Computed values

With r2SCAN+rVV10, we obtain for EuAcS2 (space group P4/mmm) a europium 5d density of states at the Fermi energy per eV per europium atom of 0.37, a europium 4f density of states at the Fermi energy per eV per europium atom of 0.14, an actinium 6d density of states at the Fermi energy per eV per actinium atom of 0.53, an actinium 5f density of states at the Fermi energy per eV per actinium atom of 0.091 and a sulfur 3p density of states at the Fermi energy per eV per sulfur atom of 0.037.
Calculations on NdMgGa (space group P-62m) with r2SCAN meta-GGA yield a neodymium 5d density of states at the Fermi energy per eV per neodymium atom of 0.21, a gallium 4s density of states at the Fermi energy per eV per gallium atom of 0.002 and a gallium 4p density of states at the Fermi energy per eV per gallium atom of 0.087.
With r2SCAN meta-GGA, we obtain for Y3Pd2Zn9 (space group Immm) an yttrium 4d density of states at the Fermi energy per eV per yttrium atom of 1.18, a palladium 4d density of states at the Fermi energy per eV per palladium atom of 0.17 and a zinc 3d density of states at the Fermi energy per eV per zinc atom of 0.011.
With r2SCAN meta-GGA, we obtain for PtSc6Se5 (space group C2/m) a platinum 5d density of states at the Fermi energy per eV per platinum atom of 0.080, a scandium 3d density of states at the Fermi energy per eV per scandium atom of 0.40 and a selenium 4p density of states at the Fermi energy per eV per selenium atom of 0.036.
Calculations on Ba2SrCa7 (space group Cmmm) with r2SCAN meta-GGA yield a barium 5d density of states at the Fermi energy per eV per barium atom of 0.89, a strontium 4d density of states at the Fermi energy per eV per strontium atom of 0.73 and a calcium 3d density of states at the Fermi energy per eV per calcium atom of 0.48.
With r2SCAN meta-GGA, we obtain for SrCu2Zn10 (space group Fmmm) a strontium 4d density of states at the Fermi energy per eV per strontium atom of 1.20, a copper 3d density of states at the Fermi energy per eV per copper atom of 0.13 and a zinc 3d density of states at the Fermi energy per eV per zinc atom of 0.008.
With r2SCAN+rVV10, we obtain for La2YZrO (space group P4/mmm) a lanthanum 5d density of states at the Fermi energy per eV per lanthanum atom of 0.64, a lanthanum 4f density of states at the Fermi energy per eV per lanthanum atom of 0.083, an yttrium 4d density of states at the Fermi energy per eV per yttrium atom of 0.43, a zirconium 4d density of states at the Fermi energy per eV per zirconium atom of 0.95 and an oxygen 2p density of states at the Fermi energy per eV per oxygen atom of 0.011.
With r2SCAN+rVV10, we obtain for Mg2InSb2 (space group P-3m1) an indium 5s density of states at the Fermi energy per eV per indium atom of 0.49, an indium 5p density of states at the Fermi energy per eV per indium atom of 0.064, an antimony 5s density of states at the Fermi energy per eV per antimony atom of 0.015 and an antimony 5p density of states at the Fermi energy per eV per antimony atom of 0.39.
With r2SCAN meta-GGA, we obtain for Mo2TcSe4 (space group P-1) a molybdenum 4d density of states at the Fermi energy per eV per molybdenum atom of 0.25, a technetium 4d density of states at the Fermi energy per eV per technetium atom of 0.090 and a selenium 4p density of states at the Fermi energy per eV per selenium atom of 0.098.
Calculations on Ti4CuZn5 (space group P4/mmm) with r2SCAN meta-GGA yield a titanium 3d density of states at the Fermi energy per eV per titanium atom of 0.79, a copper 3d density of states at the Fermi energy per eV per copper atom of 0.085 and a zinc 3d density of states at the Fermi energy per eV per zinc atom of 0.014.
Calculations on Zr5As2Te4 (space group R-3m) with r2SCAN+rVV10 yield a zirconium 4d density of states at the Fermi energy per eV per zirconium atom of 0.51, an arsenic 4s density of states at the Fermi energy per eV per arsenic atom of 0.004, an arsenic 4p density of states at the Fermi energy per eV per arsenic atom of 0.044, a tellurium 5s density of states at the Fermi energy per eV per tellurium atom of 0.005 and a tellurium 5p density of states at the Fermi energy per eV per tellurium atom of 0.087.
Calculations on La2SnP (space group Cmcm) with r2SCAN+rVV10 yield a lanthanum 5d density of states at the Fermi energy per eV per lanthanum atom of 0.70, a lanthanum 4f density of states at the Fermi energy per eV per lanthanum atom of 0.042, a tin 5s density of states at the Fermi energy per eV per tin atom of 0.004, a tin 5p density of states at the Fermi energy per eV per tin atom of 0.31 and a phosphorus 3p density of states at the Fermi energy per eV per phosphorus atom of 0.038.
With r2SCAN meta-GGA, we obtain for Hf6CuC4 (space group Cmcm) a hafnium 5d density of states at the Fermi energy per eV per hafnium atom of 0.40, a copper 3d density of states at the Fermi energy per eV per copper atom of 0.13 and a carbon 2p density of states at the Fermi energy per eV per carbon atom of 0.092.
Calculations on Fe3Pd4Cu2 (space group C2/m) with r2SCAN meta-GGA yield an iron 3d density of states at the Fermi energy per eV per iron atom of 0.80, a palladium 4d density of states at the Fermi energy per eV per palladium atom of 0.25 and a copper 3d density of states at the Fermi energy per eV per copper atom of 0.088.
Calculations on Rb3Ce2ZrS6 (space group C2/m) with r2SCAN+rVV10 yield a cerium 5d density of states at the Fermi energy per eV per cerium atom of 0.28, a cerium 4f density of states at the Fermi energy per eV per cerium atom of 0.26, a zirconium 4d density of states at the Fermi energy per eV per zirconium atom of 1.65 and a sulfur 3p density of states at the Fermi energy per eV per sulfur atom of 0.046.
With r2SCAN meta-GGA, we obtain for LiCu6Al6 (space group Immm) a copper 3d density of states at the Fermi energy per eV per copper atom of 0.11 and an aluminum 3p density of states at the Fermi energy per eV per aluminum atom of 0.40.
Calculations on ScTi2Mn9 (space group R-3m) with r2SCAN meta-GGA yield a scandium 3d density of states at the Fermi energy per eV per scandium atom of 0.34, a titanium 3d density of states at the Fermi energy per eV per titanium atom of 0.50 and a manganese 3d density of states at the Fermi energy per eV per manganese atom of 0.40.
Calculations on La3Ni2Zn9 (space group Immm) with r2SCAN meta-GGA yield a lanthanum 5d density of states at the Fermi energy per eV per lanthanum atom of 1.16, a lanthanum 4f density of states at the Fermi energy per eV per lanthanum atom of 0.11, a nickel 3d density of states at the Fermi energy per eV per nickel atom of 0.44 and a zinc 3d density of states at the Fermi energy per eV per zinc atom of 0.011.
Calculations on La6AgGa (space group I4/mmm) with r2SCAN meta-GGA yield a lanthanum 5d density of states at the Fermi energy per eV per lanthanum atom of 0.77, a lanthanum 4f density of states at the Fermi energy per eV per lanthanum atom of 0.091, a silver 4d density of states at the Fermi energy per eV per silver atom of 0.071, a gallium 4s density of states at the Fermi energy per eV per gallium atom of 0.014 and a gallium 4p density of states at the Fermi energy per eV per gallium atom of 0.59.
Calculations on Sc5TeSe4 (space group Immm) with r2SCAN meta-GGA yield a scandium 3d density of states at the Fermi energy per eV per scandium atom of 1.12, a tellurium 5s density of states at the Fermi energy per eV per tellurium atom of 0.008, a tellurium 5p density of states at the Fermi energy per eV per tellurium atom of 0.073 and a selenium 4p density of states at the Fermi energy per eV per selenium atom of 0.066.
With r2SCAN meta-GGA, we obtain for LaNiCu (space group Pmma) a lanthanum 5d density of states at the Fermi energy per eV per lanthanum atom of 0.92, a lanthanum 4f density of states at the Fermi energy per eV per lanthanum atom of 0.077, a nickel 3d density of states at the Fermi energy per eV per nickel atom of 0.45 and a copper 3d density of states at the Fermi energy per eV per copper atom of 0.084.
With r2SCAN meta-GGA, we obtain for Y2ZrPd9 (space group P4/mmm) an yttrium 4d density of states at the Fermi energy per eV per yttrium atom of 0.32, a zirconium 4d density of states at the Fermi energy per eV per zirconium atom of 0.45 and a palladium 4d density of states at the Fermi energy per eV per palladium atom of 0.063.
Calculations on Ca2Pt2Al (space group C2/c) with r2SCAN meta-GGA yield a calcium 3d density of states at the Fermi energy per eV per calcium atom of 0.20, a platinum 5d density of states at the Fermi energy per eV per platinum atom of 0.13 and an aluminum 3p density of states at the Fermi energy per eV per aluminum atom of 0.67.
With r2SCAN+rVV10, we obtain for Y3Sc2Sb3 (space group P63/mcm) an yttrium 4d density of states at the Fermi energy per eV per yttrium atom of 0.71, a scandium 3d density of states at the Fermi energy per eV per scandium atom of 0.96, an antimony 5s density of states at the Fermi energy per eV per antimony atom of 0.005 and an antimony 5p density of states at the Fermi energy per eV per antimony atom of 0.059.
With r2SCAN meta-GGA, we obtain for Mn2NiGaC (space group P4/mmm) a manganese 3d density of states at the Fermi energy per eV per manganese atom of 0.52, a nickel 3d density of states at the Fermi energy per eV per nickel atom of 0.53, a gallium 4s density of states at the Fermi energy per eV per gallium atom of 0.048, a gallium 4p density of states at the Fermi energy per eV per gallium atom of 0.15 and a carbon 2p density of states at the Fermi energy per eV per carbon atom of 0.22.
With r2SCAN+rVV10, we obtain for SrLa2YSe4 (space group P2/m) a strontium 4d density of states at the Fermi energy per eV per strontium atom of 0.28, a lanthanum 5d density of states at the Fermi energy per eV per lanthanum atom of 0.96, a lanthanum 4f density of states at the Fermi energy per eV per lanthanum atom of 0.21, an yttrium 4d density of states at the Fermi energy per eV per yttrium atom of 0.72 and a selenium 4p density of states at the Fermi energy per eV per selenium atom of 0.066.
Calculations on LaRuGa (space group Pnma) with r2SCAN meta-GGA yield a lanthanum 5d density of states at the Fermi energy per eV per lanthanum atom of 0.45, a lanthanum 4f density of states at the Fermi energy per eV per lanthanum atom of 0.075, a ruthenium 4d density of states at the Fermi energy per eV per ruthenium atom of 0.61, a gallium 4s density of states at the Fermi energy per eV per gallium atom of 0.056 and a gallium 4p density of states at the Fermi energy per eV per gallium atom of 0.32.
With r2SCAN+rVV10, we obtain for La6Sb3Te2Se (space group C2/m) a lanthanum 5d density of states at the Fermi energy per eV per lanthanum atom of 0.60, a lanthanum 4f density of states at the Fermi energy per eV per lanthanum atom of 0.12, an antimony 5s density of states at the Fermi energy per eV per antimony atom of 0.002, an antimony 5p density of states at the Fermi energy per eV per antimony atom of 0.080, a tellurium 5s density of states at the Fermi energy per eV per tellurium atom of 0.003 and a tellurium 5p density of states at the Fermi energy per eV per tellurium atom of 0.061.
With r2SCAN meta-GGA, we obtain for V2Pd9Sn (space group P4/mmm) a vanadium 3d density of states at the Fermi energy per eV per vanadium atom of 1.00, a palladium 4d density of states at the Fermi energy per eV per palladium atom of 0.21, a tin 5s density of states at the Fermi energy per eV per tin atom of 0.038 and a tin 5p density of states at the Fermi energy per eV per tin atom of 0.26.
With r2SCAN meta-GGA, we obtain for Na2Pd2USe4 (space group C2/m) a palladium 4d density of states at the Fermi energy per eV per palladium atom of 0.42, a uranium 6d density of states at the Fermi energy per eV per uranium atom of 0.10, a uranium 5f density of states at the Fermi energy per eV per uranium atom of 0.59 and a selenium 4p density of states at the Fermi energy per eV per selenium atom of 0.20.
Calculations on MgCuZn4 (space group Pmma) with r2SCAN meta-GGA yield a copper 3d density of states at the Fermi energy per eV per copper atom of 0.055 and a zinc 3d density of states at the Fermi energy per eV per zinc atom of 0.005.
Calculations on SrZn2AlGe (space group Imm2) with r2SCAN meta-GGA yield a strontium 4d density of states at the Fermi energy per eV per strontium atom of 0.34, a zinc 3d density of states at the Fermi energy per eV per zinc atom of 0.009, an aluminum 3p density of states at the Fermi energy per eV per aluminum atom of 0.22, a germanium 4s density of states at the Fermi energy per eV per germanium atom of 0.014 and a germanium 4p density of states at the Fermi energy per eV per germanium atom of 0.18.